DFT results

* Cu2SnSiO6 (Pmm2), +1.5% shear strain between [100] and [010]: r²SCAN (remark: not the ground state; doubtful: it relaxed to a cell whose proportions differ from the given one's by over 8%) largest spin moment on one atom 0.705 μB, energy relative to the unstrained cell 0.184 meV/atom, shear stress 0.324 GPa
* AuCrSe$_2$ (#160): LDA largest spin moment on one atom 2.752 μB
* WTiS$_3$Te (#156): HSE03 largest spin moment on one atom 0.054 μB
* CsOsF6 (R-3m), on the lattice of FrOsF6: MS-B86bl largest spin moment on one atom 2.247 μB